DFT results

formula  system  theory  remark  result
Si(100)-(2×1) surface with all dimers doubly occupied by H (one per dimer atom)  one impact of a neutral 50 eV Ar atom, incident at 55° from the normal, on a line that passes 1.74 Å from H 1.4 Å above the top and 0.54 Å from H 1.4 Å above the top, slab at 0 K  r²SCAN molecular dynamics  one trajectory, not a mean  E_kin of the remaining atoms at the final time step (328 fs) 11.30 eV; increase in potential energy at the end of the 328 fs run 12.26 eV; final energy loss to the surrounding solid through damping after 328 fs 7.83 eV
clean monoclinic HfO2(-111) surface  one impact of a neutral 25 eV Ar atom, angle of incidence 55° (normal = 0°), 1.80 Å from Hf 1.2 Å below the top and 1.58 Å from O 0.4 Å below the top, 0 K  r²SCAN molecular dynamics  one trajectory, not a mean  E_kin of the remaining atoms at the final time step (235 fs) 7.28 eV; increase in potential energy at the end of the 235 fs run 8.56 eV; final energy loss to the surrounding solid through damping after 235 fs 3.12 eV